First-principles data

* rhombohedral ordered In₀.₅GaAl₀.₅O₃ in R3, (0001) in-plane biaxial strain of +2.4%: revTPSS electron band mass 0.22 m₀
* trigonal Pd₃P₂S₈ in P3̄m1, -1.5% biaxial strain in (0001), no Poisson relaxation: r²SCAN (remark: doubtful) electron band mass 1.17 m₀
* hexagonal Rb₂Te in P6₃/mmc, pressure: 3 GPa: DFT-LDA electron band mass 0.23 m₀
* SnGeSi2O8 in Cmm2, -1.6% biaxial strain in the (100) plane: PBEsol+D3 electron band mass 0.33 m₀
* MoCrO₆, two-dimensional (2D) nanosheet, under an in-plane biaxial strain of +1%: LDA+U electron band mass 0.82 m₀
* rhombohedral ordered K₀.₅Li₀.₅NbO₃ in R3m, 70% unlike-species pairs, R3m ordering: GGA-PBE electron band mass 2.36 m₀
* tetragonal SnZrBa₂O₆ in P4/mmm: LAK electron band mass 0.40 m₀
* Ca3AsPO8 in R3m: LAK electron band mass 0.50 m₀
* InP, (001) in-plane biaxial strain of -1.2%: r²SCAN electron band mass 0.08 m₀; vs lab value: unstrained InP (F-43m): electron mass 0.077 m_e (at Γ)
* trigonal HfO₂ in P3₁21, +3% [112̄0]/[11̄00] shear strain: GGA-PBEsol electron band mass 0.62 m₀
* cubic SnAsO₃ in Fm3̄m: GGA-PBEsol electron band mass 0.24 m₀
* rhombohedral ordered In₀.₈Al₀.₂P₀.₆As₀.₄ in R3m, -2.4% biaxial strain in (0001), no Poisson relaxation: GGA-PBE electron band mass 0.05 m₀